Calculated properties

When SrTiO3 [Imma] is calculated with LDA (remark: doubtful), the hole effective mass (harmonic mean over directions) is 1.369 m0. We ran r²SCAN on TlGeI₃ [R3m] and found that its hole effective mass (harmonic mean over directions) is 0.192 m0. We ran rev-vdW-DF2 on ordered W₀.₂₅Mo₀.₇₅O₃ [Pm] (under biaxial strain of +1.5% in the (001) plane) (remark: doubtful) and found that its hole effective mass (harmonic mean over directions) is 1.821 m0. When Cs₃LuCl₃Br₃ [R3m] (under an applied pressure of 1.5 GPa) is calculated with PBEsol, the hole effective mass (harmonic mean over directions) is 2.071 m0. We ran rVV10 on GeSb₂S₄ [R3m] (uniaxial [0001] strain of +0.5%) (remark: doubtful: the gap is so narrow that the bands may be inverted) and found that its hole effective mass (harmonic mean over directions) is 0.406 m0. When Tl3B2Ta2NbO12 [Amm2] is calculated with PBEsol, the hole effective mass (harmonic mean over directions) is 1.078 m0. We ran PBE+D3(BJ) on Cs₂NaAuCl₆ [I4/mmm] (biaxially strained by +2.4% in the (110) plane, cell otherwise fixed) (remark: doubtful) and found that its hole effective mass (harmonic mean over directions) is 2.216 m0. When wurtzite MgO (with the lattice vectors of ZnO) is calculated with PBE, the hole effective mass (harmonic mean over directions) is 1.006 m0. When Zr₂As₃PS₁₂ [Pm] is calculated with BLYP (remark: doubtful), the hole effective mass (harmonic mean over directions) is 1.065 m0. We ran LDA on ordered SnS₁.₂₅Se₀.₇₅ [Pm] (Pm-type order, 50% pairs of dissimilar atoms) and found that its hole effective mass (harmonic mean over directions) is 0.619 m0. When Ga2AsBr [R3m] is calculated with rev-vdW-DF2 (remark: doubtful), the hole effective mass (harmonic mean over directions) is 0.566 m0. We ran LDA on Pb₃STe₂ [I4/mmm] (remark: doubtful: the gap is so narrow that the bands may be inverted) and found that its hole effective mass (harmonic mean over directions) is 0.117 m0. We ran rev-vdW-DF2 on Ga₄Al₄NP₇ [Cm] (remark: doubtful: the gap is so narrow that the bands may be inverted) and found that its hole effective mass (harmonic mean over directions) is 0.245 m0. When ZnS [P3m1] (uniaxial [0001] strain of -3.6%) is calculated with PBEsol, the hole effective mass (harmonic mean over directions) is 0.383 m0, the ΔE vs. the undeformed cell is 9.978 meV atom⁻¹ and the applied uniaxial stress (σ > 0 for tension) is -4.410 GPa. In the lab, unstrained ZnS (phase not stated) shows a hole mass of 0.57 m_e (average weighted mass). When Ag₃BiS₃ [R3c] is calculated with r²SCAN, the hole effective mass (harmonic mean over directions) is 0.481 m0. We ran PBE on Ti₂Sn₃O₁₀ [P4̄2₁m] and found that its hole effective mass (harmonic mean over directions) is 2.396 m0 and its energy relative to the Cmm2 ordering is -8.551 meV atom⁻¹.